DFT results

- BePtF6 [R-3]: r2SCAN+SOC valence spin splitting 0.00 meV, valence spin splitting coefficient α 0.00 eV Å, conduction spin splitting 0.00 meV, conduction spin splitting coefficient α 0.00 eV Å
- TlAsBr4 [C2/c]: r2SCAN+SOC valence spin splitting 0.00 meV, valence spin splitting coefficient α 0.00 eV Å, conduction spin splitting 0.00 meV, conduction spin splitting coefficient α 0.00 eV Å
- CuZnGaSe3 [Cm]: r2SCAN+SOC valence spin splitting 1 meV, valence spin splitting coefficient α 0.09 eV Å, conduction spin splitting 0.00 meV, conduction spin splitting coefficient α 0.16 eV Å
- K2Li2ThO4 [C2/m]: r2SCAN+SOC valence spin splitting 0.00 meV, valence spin splitting coefficient α 0.00 eV Å, conduction spin splitting 0.00 meV, conduction spin splitting coefficient α 0.00 eV Å
- C4H3FN2O2 [P2_1/c]: r2SCAN+SOC valence spin splitting 0.00 meV, valence spin splitting coefficient α 0.00 eV Å, conduction spin splitting 0.00 meV, conduction spin splitting coefficient α 0.00 eV Å
- KTlIn2Br4 [P2/m]: r2SCAN+SOC valence spin splitting 0.00 meV, valence spin splitting coefficient α 0.00 eV Å, conduction spin splitting 0.00 meV, conduction spin splitting coefficient α 0.00 eV Å
- Li3GaH6 [P2_1/c]: r2SCAN+SOC valence spin splitting 0.00 meV, valence spin splitting coefficient α 0.00 eV Å, conduction spin splitting 0.00 meV, conduction spin splitting coefficient α 0.00 eV Å
- CsH3P2O6 [P-1]: r2SCAN+SOC valence spin splitting 0.00 meV, valence spin splitting coefficient α 0.00 eV Å, conduction spin splitting 0.00 meV, conduction spin splitting coefficient α 0.00 eV Å
- ZrH2Cl6 [C2/c]: r2SCAN+SOC valence spin splitting 0.00 meV, valence spin splitting coefficient α 0.00 eV Å, conduction spin splitting 0.00 meV, conduction spin splitting coefficient α 0.00 eV Å
- LiCaPaS4 [Imma]: r2SCAN+SOC valence spin splitting 0.00 meV, valence spin splitting coefficient α 0.00 eV Å, conduction spin splitting 0.00 meV, conduction spin splitting coefficient α 0.00 eV Å
- Hf3Pd4Bi2Sb2 [I-42m]: r2SCAN+SOC valence spin splitting 31 meV, valence spin splitting coefficient α 0.53 eV Å, conduction spin splitting 0.00 meV, conduction spin splitting coefficient α 0.24 eV Å
- YBi3S6 [P21/m]: r2SCAN+SOC valence spin splitting 0.00 meV, valence spin splitting coefficient α 0.00 eV Å, conduction spin splitting 0.00 meV, conduction spin splitting coefficient α 0.00 eV Å